compound & symmetry & case & theory & remark & computed band gap [eV] \\
\hline
BaIn & Cmcm & (010) surface, 6.2 Å film & PBEsol & - & 0.0 \\
Ag4Sn & I4/m, #87 & - & HISS & - & 0.0 \\
LaPtI & P-3m1, #164 & two-dimensional (2D) nanosheet, 2-layer & LDA (VWN) & - & 1.2 \\
Zr4AuGaN2 & P-6m2, #187 & - & HSE06 & - & 0.0 \\
K3ScH6 & C2/m, #12 & - & DD-RSH-CAM & - & 6.1 \\
Y2PdGa (110) surface & Fm-3m, #225 & 12.4 Å thick layer & r²SCAN & - & 0.0 \\
AgLiMnAsTe4 & I-4, #82 & - & r²SCAN+SOC & - & 0.0 \\
K5AuP2 (11-20) surface & R-3m, #166 & 5.6 Å thick layer & HISS+SOC & - & 0.3 \\
Y2RhNiAl & - & (100) surface slab, ~8 Å thick, indexed on the ordered crystal's axes, outermost Al replaced by Ga & BEEF-vdW & - & 0.0 \\
In2SbSe (110) surface & P4/mmm, #123 & 14.8 Å thick layer & r²SCAN+D4+SOC & - & 0.0 \\
Al3BP3As & Pmm2 & (100) surface, 9.2 Å film & PBEsol & doubtful: the gap is so narrow that the bands may be crossed or inverted & 0.1 \\
TiPdNiAl (110) surface & F-43m, #216 & 12.8 Å thick layer & vdW-DF-cx & - & 0.0 \\